First-principles data

Ni<sub>4</sub>CaB(11-20) (P6/mmm, hexagonal), no spin | DFT (PBEsol) | work function Φ: 3.98 eV
ordered TiGa<sub>0.5</sub>Al<sub>0.5</sub>(111) (P4/mmm, tetragonal) | DFT (r2SCAN) | work function Φ: 4.33 eV
AlTiAu<sub>2</sub>(311) (Fm-3m, cubic) | DFT (r2SCAN) | work function Φ: 4.25 eV
ScFeRh2 (Fm-3m), (331) surface | DFT (r2SCAN) | work function Φ: 3.73 eV